Simulation summary

1. OsAl (space group Pm-3m), free-standing 3.15 nm thick (100) film, 21 atomic layers, both faces Al-terminated: DFT (r2SCAN) (remark: not checked against measurements) excess energy over the bulk crystal (0 K, surplus atoms referred to Al metal) 0.048 eV/atom, excess energy per nominal surface area (0 K, surplus atoms referred to Al metal) 0.89 J/m²
2. bare Si(100)-p(2×2) with asymmetric dimers, reaction Zr(NEtMe)4 → Zr(NEtMe)3* + NEtMe* (dissociative adsorption), calculated in a cell of 1.18 square nanometers: HSE06-D3(BJ)//r²SCAN+rVV10 (remark: not checked against measurements) adsorption energy before reaction (negative if bound) -4.44 eV, reaction energy (from the separated reactants to the product) -3.37 eV, reaction energy (from the separated reactants to the product, at the best site found) -5.52 eV
3. amorphous Ga-Zn-O with Ga:Zn = 1:1, Zn atom (bonded to 4 O; 2.64 Å from the defect) at interstitial H (charge -1; as a hydroxyl; nearest metals Zn at 2.3 Å, Zn at 2.5 Å, Zn at 2.6 Å, Zn at 2.6 Å and Ga at 2.8 Å): DFT (r2SCAN) (remark: such values missed their lab check; a learned potential made the glass; metals trap two of the electrons) quadrupole coupling C_Q of ⁶⁷Zn 30.7 MHz, field-gradient asymmetry η 0.85
4. aqueous conversion of [Fe(C6H5O7)(OH)(H2O)2]²⁻ (octahedral, quintet, ligand bound by 1 alcohol OH and 2 carboxyl O, protonated at coordinated alcohol O) to [Fe(C6H5O7)(OH)(H2O)]²⁻ (trigonal bipyramidal, quintet, ligand bound by 1 alcohol OH and 2 carboxyl O, protonated at coordinated alcohol O), balanced by liquid water; ligand, in any protonation state: citrate: ωB97M-V/SMD//B3LYP-D4 with no outer waters (remark: not checked against measurements) standard Gibbs energy change at 25 °C 4.3 kJ/mol
5. the reaction SiH(CH3)3* → SiH(CH3)2* + CH3* on Ir(111) precovered with 7.8 Cl per nm², 1.03 nm² cell: harmonic transition-state theory on RPBE//rev-vdW-DF2 (remark: the saddle has no imaginary mode on a rigid slab; the layer rearranges into a higher form than its reference, and a lower one may exist; the search may have missed a lower arrangement of the layer; the saddle is mainly another motion than the bond's breaking; may be too fast, as any rise to the separated fragments isn't counted; the reactant is unbound in this method, so this means little) log10 of the forward rate constant in s⁻¹ (200 °C) -31.0, log10 of the forward rate constant in s⁻¹ (300 °C) -23.8, log10 of the forward rate constant in s⁻¹ (400 °C) -18.7
6. GaAs(110) (clean surface), surface Ga atom (bonded to 3 As, and to F of the adsorbate; 0.2 Å below the adsorbate-free surface's top heavy atom) beside reacted XeF2 (split into Xe (with no bond to the surface), F (on Ga) and F (on As)), adsorbed at an areal density of 0.74/nm²: HSE06 ΔSCF on r²SCAN+rVV10 geometries (remark: its lab check passed, but had no case like this; its calibration, in a metal, may not carry over; other products may be lower) core-level Ga 2p3/2 binding energy (from the vacuum level of the adsorbate-free surface, calibrated to one measured line) 1121.82 eV
7. NiSi (space group Pnma), Sc migration by the vacancy mechanism, on Ni's site, paired with a vacancy of Ni, axes b < a < c: RPBE on r²SCAN geometries (remark: not checked against measurements; an upper bound; activation energies built on it missed their lab check) migration barrier (along [010]) 2.18 eV, upper bound on the migration barrier (in all three dimensions) 2.80 eV, top of the highest hop in which the guest moves (above the lowest guest-vacancy pair) 0.64 eV
8. ferroelectric o-phase (Pca21) ZrO2 (111) layer between two grounded Ru (0001) contacts, 6 cation planes thick, hcp Ru strained to fit the film, abrupt single-domain model, polarization counted from cubic fluorite, with 1/2 O removed and 1/2 F added for each outermost cation at its top interface, polarized toward the top interface: PBEsol on r²SCAN+rVV10 geometries (remark: not checked against measurements; includes any change in the interface's reconstruction) energy change from the stoichiometric interface (relative to O2 and F2 at 0 K, uncorrected) -0.16 eV per O replaced
9. protolytic elimination of HCl from GeCl3I + HI to form GeCl2I2 in the gas phase: transition-state theory with Eckart tunneling on CCSD(T)//ωB97X-D3(BJ) (remark: the same calculation in ωB97M-V missed its lab check on rates; its basis overbinds saddles with such heavy atoms, so the barrier is probably too low) log10 of the rate constant in cm³ molecule⁻¹ s⁻¹ (100 °C, high-pressure limit) -33.6, log10 of the rate constant in cm³ molecule⁻¹ s⁻¹ (200 °C, high-pressure limit) -29.3, log10 of the rate constant in cm³ molecule⁻¹ s⁻¹ (300 °C, high-pressure limit) -26.4, log10 of the rate constant in cm³ molecule⁻¹ s⁻¹ (400 °C, high-pressure limit) -24.4
10. Sb at the Σ19 (116)[1-10] symmetric tilt grain boundary in bcc Mo, one solute atom per 0.61 nm²: RPBE (remark: only its sign in r2SCAN was checked against measurements) Rice-Wang change in the work of separation per solute atom (negative if embrittling) (solute left where the cleavage finds it) -1.28 eV
11. 4H-SiC, vanadium replacing silicon next to hydrogen at an interstitial site, 4H polytype, charge +2, on the Si site with 4 C at 1.88 to 1.89 Å, atom: V with 4 C at 1.89 to 2.06 Å, 1 H at 1.93 Å and 3 Si at 2.52 Å, part of the defect: PBEsol ΔSCF on r²SCAN geometries (remark: such values missed their lab check, which had only other elements; less sure, as charge may have moved towards the hole) core-level V 2p binding-energy shift (relative to vanadium (V, which isn't a vacancy) on Si's site at charge +1) 0.36 eV
12. non-crystalline MgSiO3, one triplet O2 molecule, most favorable site in one cell, center to nearest glass atom 2.6 Å before insertion, shortest contact after insertion 2.31 Å for O–Mg: r²SCAN on r²SCAN+rVV10 geometries (remark: not checked against measurements; a learned potential made the glass; bonds of the glass change; the search can miss sites where the gas takes an electron or reacts) solution energy (from the free gas, negative if bound) 0.29 eV
13. cubic rocksalt (B1) GaN with beryllium and silicon substituting 4.17% and 4.17% of the cations, respectively, zero pressure, one Ga44Be2Si2N48 SQS: r²SCAN+rVV10 (remark: not checked against measurements) lattice constant a 4.195 Å
14. cubic ZrN (space group Fm-3m), Rh_N, element-rich limits at μi = μi(pure element) or where a vacancy formation energy reaches zero, other compounds neglected: optB86b-vdW on r²SCAN geometries (remark: not checked against measurements) solution energy (Zr-rich, Rh from bulk Rh) 2.39 eV, solution energy (N-rich, Rh from bulk Rh) 5.21 eV
15. reaction SiH3CH3* → CH3* + SiH3* on Si-terminated tetragonal MoSi2(112) precovered with 6.5 Br per nm², 1.24 nm² of surface per periodic cell: rev-vdW-DF2 (remark: not checked against measurements; the surface itself rearranges; the layer rearranges into a higher form than its reference, and a lower one may exist; the layer has a lower arrangement that the search missed) reaction energy (each species adsorbed separately) -0.15 eV
16. α-Al2O3, Be_Al, spin state with total moment 3 μB for defect charge +2 and 2 μB for defect charge +1: DD-r²SCAN (remark: the spin is unsure) mass-weighted displacement ΔQ between the charge states (+2/+1) 1.65 amu^½ Å, largest displacement of an atom between the charge states (+2/+1) 0.17 Å
17. the reactant complex of the gas-phase protolysis SnCl2 + H2O2 → Sn(OOH)Cl + HCl, singlet: r²SCAN-D4//ωB97X-D3(BJ) (remark: not checked against measurements) enthalpy at 298 K relative to the separated reactants -71.7 kJ/mol
18. isolated scandium adatom on an unsupported 2H-MoSe2 monolayer: r²SCAN+rVV10 + spin-orbit coupling (remark: such values missed their lab check) transition level above valence band (+2/+1) -0.04 eV, transition level below conduction band (+2/+1) 1.50 eV, transition level relative to the vacuum level (+2/+1) -5.52 eV
19. rearranged form of fluorinated rutile TiO2(110), with terminal F and bridging F, recoil ejection of F from the surface, outermost F atom with 1 F-Ti bond to the surface, recoil along the outward surface normal, 1.15 nm² cell, 0 K: PBEsol on r²SCAN geometries (remark: not checked against measurements) frozen-atom removal energy (to take neutral F far away with every atom frozen) 6.09 eV
20. H/Rh(100) with 3.5 H atoms nm⁻² adsorbed on the originally clean surface, simulation cell with a 1.15 nm² cross-section parallel to the surface: r²SCAN+rVV10 (remark: its electronic state is in doubt; this method missed its lab check on level shifts) work function 5.35 eV, change in work function from the unmodified surface 0.15 eV
21. HfZrO4 (space group Pc), Si on Hf's site next to a vacancy of O, on the O site with 2 Hf + 1 Zr neighbours at a mean 2.11 Å, net spin 0 μB at charge +2 and 1 μB at charge +1: DFT (r2SCAN) (remark: one charge is never the lowest (negative U); the host also self-traps holes; from an extrapolated curve; such barriers missed their lab check, and real ones can be far lower) Marcus capture barrier (hole capture at charge +1) 1.14 eV
22. the aqueous cleavage of the Ge-O bond of Ge(SiH3)3-OH (a cluster model of SiGe) by HCl, 3 further explicit waters, etchant at 1 mol/L, its parts already together, associative path: ωB97M-V/SMD//B3LYP-D4 (remark: this method missed its lab check; no saddle was found, so a constrained structure stands in for it) Gibbs energy of the second transition state relative to the separated reactants (Ge-O breaks, 25 °C) -12.2 kJ/mol
23. gas-phase dissociation Si(OH)2(OEt)2 → Si(OH)2(OEt) + OEt: CCSD(T)//ωB97X-D3(BJ) (remark: not checked against measurements; a structure keeps a stray imaginary mode) bond dissociation energy at 0 K 5.40 eV
24. amorphous mixed oxide of indium, gallium and zinc in the atomic proportions 1:4:1, O atom (bonded to 2 In and 2 Ga; 3.29 Å from the defect) at an O vacancy holding one H (charge +1; as H on metal; the missing O was bonded to 1 In, 1 Ga and 2 Zn; nearest metals Zn at 1.9 Å, Zn at 1.9 Å, In at 2.2 Å, Ga at 2.5 Å and Ga at 3.6 Å): HSE06 on r²SCAN geometries (remark: such values missed their lab check; a learned potential made the glass) quadrupole coupling C_Q of ¹⁷O -2.52 MHz